When an inhibitor layer of trimethoxy(propyl)silane (bound by Si(nPr)(OMe)3 → SiC6H15O3* + ½ H2) on bare Co(0001) (1.47 nm² cell) is calculated with RPBE//r2SCAN+rVV10 (remark: r2SCAN+rVV10 missed its lab check on layers' densities and losses; a molecule has in effect broken), the saturation coverage, until sites run out or further molecules gain over 0.5 eV less than the first is 0.7 molecules per nm².
We ran optB88-vdW//r2SCAN+rVV10 on an inhibitor layer of (dimethylamino)trimethylsilane (bound by SiMe3(NMe2) + H* → SiC3H9* + C2H7N) on hydroxylated m-HfO2(-111) (2.3 terminal OH/nm², 2.3 bridging OH/nm²) (A = 1.31 nm² per cell) (remark: r2SCAN+rVV10 missed its lab check on layers' densities and losses) and found that its saturation coverage, until sites run out or further molecules gain over 0.5 eV less than the first is 3.1 molecules per nm².
We ran rev-vdW-DF2//r2SCAN+rVV10 on an inhibitor layer of butylphosphonic acid (bound by BuPO3H2 → PC4H10O3* + ½ H2) on bare cubic TaN(100), distorted (1.54 nm² cell) (remark: r2SCAN+rVV10 missed its lab check on layers' densities and losses; its electronic state is in doubt; r2SCAN+rVV10's magnetism here may be an artefact) and found that its saturation coverage, until sites run out or further molecules gain over 1.9 eV less than the first is 5.2 molecules per nm².